First-principles data

We ran r2SCAN on HSE06 geometries on a carbon atom occupying an oxygen lattice site complexed with a carbon atom occupying an oxygen lattice site in corundum (Al$_2$O$_3$) (charge 0, spin 1, about C1 symmetry, nucleus: Al with 5 O at 1.86 to 2.01 Å and 1 C at 1.98 Å, 1.98 Å from the atom with the most spin, mean of 2 alike) (remark: the isotropic part lacks core polarization) and found that its a$_{iso}$(²⁷Al) is 75.1 MHz and its axial part b of the aluminum-27 hyperfine interaction (A∥ = A$_{iso}$ + 2b) is 5.82 MHz. When a Si3≡C• dangling bond near the Al$_2$O$_3$/4H-SiC(0001) interface (0.9 Å into the 4H-SiC from interface 2, the C face, (000-1), of 4H-SiC against Al2O3, total charge +1, reaction: among the atoms of C-H + H on an anion, a step that breaks C-H, C-Al, O-Al and O-H and forms C-H, C-H, O-Al, Al-O, O-Al, Al-H and Al-O) is calculated with HISS (remark: one path at one site in one model; not checked against measurements), the initial-state total energy relative to the neutral dangling bond plus H$_2$ in the gas phase plus a hole at the 4H-SiC valence-band top is -3.99 eV and the final state energy measured from neutral dangling bond, gas H$_2$ and a valence-edge hole in 4H-SiC is -2.99 eV. When P migration (inward) at Al$_3$Ti(110) (Al termination) (1.4 phosphorus atoms nm⁻², surface to subsurface (depth ≤ 2.15 Å), most stable site in each region) is calculated with r2SCAN+rVV10 + harmonic transition-state theory on rescaled rev-vdW-DF2 geometries and vibrations (remark: not checked against measurements; the saddle leads to a state with a displaced host atom), the log10 k (k in s⁻¹) at 200 °C is -9.0, the log10 k (k in s⁻¹) at 300 °C is -5.2 and the log10 k (k in s⁻¹) at 400 °C is -2.5. When a silver atom occupying an osmium lattice site in AlOs (Pm$\bar{3}$m) is calculated with optB86b-vdW on r2SCAN geometries (remark: not checked against measurements), the solution energy of Ag relative to bulk Ag and bulk Os is 0.46 eV. When one Nb atom on free-standing monolayer 1H-MoS2 with Nb in place of one Mo is calculated with HSE06+rVV10 on r2SCAN+rVV10 geometries (remark: the same calculation in r2SCAN+rVV10 missed its lab check; a lower state that displaces an atom of the sheet isn't counted), the E$_{bind}$ at the most favourable binding site, free-atom reference, positive when bound is 4.16 eV and the lowest-energy-site energy with respect to an adatom on the pristine monolayer is -1.47 eV. We ran RPBE ΔSCF on r2SCAN+rVV10 geometries on a surface Ta atom (bonded to 5 N, and to Cl of the adsorbate; 0.7 Å below the adsorbate-free surface's top heavy atom; one of 2 alike) beside intact adsorbed TiCl4 on clean c-TaN(100) with a distorted structure (surface coverage 0.65 nm⁻²) (remark: its lab check passed, but had no case like this; the thin slab distorts; the surface is metastable, as it has a lower form; the slab is probably too thin, so it may be 0.4 eV off; its calibration, in a metal, may not carry over) and found that its E$_B$(Ta 4f7/2) (E$_F$ = 0, calibrated to one experimental line) is 23.95 eV. We ran rev-vdW-DF2//r2SCAN+rVV10 on the reaction Hf(CO)* + 4 F* → Hf vacancy + HfF4(CO)(g) at a top Hf atom (originally bonded to 6 F; already out on the surface, 6.3 Å from its lattice site) on fluorinated monoclinic HfO$_2$($\bar{1}$11) surface at a F coverage of 18.3 nm⁻² (rebuilt surface structure, A$_{cell}$ = 1.31 nm²) (remark: not checked against measurements; a state may be metastable; the surface has many rebuilt forms, and lower ones may exist; the surface is metastable, as it has a lower form) and found that its desorption energy of the volatile etch product is 2.16 eV. When a Ga atom (bonded to 4 O; 3.98 Å from the defect) at interstitial H (charge -1; as H on metal; nearest metals Ga at 1.5 Å, Zn at 2.1 Å, Ga at 2.7 Å, Zn at 2.9 Å and Ga at 3.1 Å) in amorphous Ga-Zn mixed oxide with a molar Ga-to-Zn ratio of 1:1 is calculated with HSE06 on r2SCAN geometries (remark: such values missed their lab check; a learned potential made the glass; usually not the lowest form at this charge), the gallium-71 quadrupolar coupling C_Q is 11.2 MHz. We ran optB86b-vdW on r2SCAN geometries on vacancy-mediated migration of manganese in Al$_3$Ru$_2$ (I4/mmm) (Ru sublattice, paired with V_Ru, rich limits at the elemental references or the onset of spontaneous vacancy formation, other compounds not considered) (remark: the same calculation in r2SCAN missed its lab check; an upper bound; diffusion in real samples may be far faster) and found that its E$_a$ for diffusion, equilibrium c$_v$, Ru-rich is 5.44 eV and its E$_a$ for diffusion, equilibrium c$_v$, Al-rich is 3.77 eV. When the fourth transition state in the aqueous cleavage of the Si-O bond of Si(OH)3-OGa(OH)2(H2O) (a cluster model of a silicate of Ga) by HF with H3O⁺ (3 further explicit waters, etchant at 1 mol/L, its parts already together, associative path; at this point: H transfer) is calculated with B3LYP-D4/C-PCM, the magnitude of the imaginary wavenumber is 613 cm-1. When the aqueous cleavage of the Si-C bond of Si(OH)3-CH3 (a cluster model of a low-k organosilicate) by HF2⁻ (no further explicit waters, etchant at 1 mol/L, associative path) is calculated with r2SCAN-D4/SMD//B3LYP-D4 (remark: this method missed its lab check; B3LYP-D4 and ωB97M-V disagree, so the saddle may be misplaced; with so few waters the barrier may be far off), the ΔG‡ at 25 °C (maximum rise in G from the reactants or any prior minimum) is 135.0 kJ mol⁻¹ and the common logarithm of the transition-state theory (TST) rate per bond per second in 1 molar etchant at 25 °C is -10.9. When a Zn atom (bonded to 4 O; 1.51 Å from the defect) at an O vacancy (charge +2; the missing O was bonded to 4 Zn; nearest metals Zn at 1.5 Å, Zn at 1.9 Å, Zn at 2.8 Å, Zn at 2.9 Å and Zn at 3.0 Å) in amorphous In-Zn mixed oxide with a molar In-to-Zn ratio of 1:3 is calculated with HSE06 on r2SCAN geometries (remark: such values missed their lab check; a learned potential made the glass; includes a lasting rearrangement of the glass), the ⁶⁷Zn quadrupole coupling C_Q (eQV_zz/h) is 27.7 MHz. When 1.4×10²¹ cm⁻³ Zn-doped GaAlAs$_2$ (P-4m2 host, Ga-site dopant fraction 12.5%) (ordered alloy, neutral dopants in a periodic supercell, undoped r2SCAN lattice parameters, without SOC) is calculated with TASK on r2SCAN geometries (remark: not checked against measurements), the energy difference between the valence band edge and the Fermi level (E$_v$ − E$_F$) is 0.269 eV and the E$_{CBM}$ − E$_F$ is 2.299 eV. When a Zr atom (in a molecule with no bond to the surface; bonded to 4 N) of intact adsorbed Zr(NMe2)4 on β-Si3N4(0001) with 6.0 NH2 and 6.0 NH per nm² (coverage 0.67 per nm²) is calculated with HSE06 ΔSCF on r2SCAN+rVV10 geometries (remark: not checked against measurements; less sure for a transition metal in a compound), the core-level Zr 3d5/2 binding-energy shift relative to Zr bonded to 4 N in gaseous Zr(NMe2)4 is -0.60 eV. When vacancy-mediated migration of gold in AlRh (Pm$\bar{3}$m) (substituting for Rh, as a complex with a vacant Rh site) is calculated with optB86b-vdW on r2SCAN geometries (remark: the same calculation in r2SCAN missed its lab check; an upper bound), the diffusion activation energy at constant vacancy concentration is 3.02 eV. We ran DD-RSH-CAM on a silicon atom occupying a gallium lattice site in AlGa$_7$As$_8$ (F$\bar{4}$3m) (atomically ordered alloy, substitution at the 4a Wyckoff site, 4 neighbouring As atoms, average site–As distance 2.46 Å) (remark: this method missed its lab check) and found that its highest stable charge state is 1 e and its lowest value of q among the stable charge states is 0.00 e.